crystal & space group & case & method & substitution energy [eV] \\
\hline
Ag$_2$Ca$_5$Cd & No. 69 & magnesium substituting for silver ($\mathrm{Mg_{Ag}}$), 1 in 8 & SevenNet-l3i5 (machine-learned potential) & 0.85 \\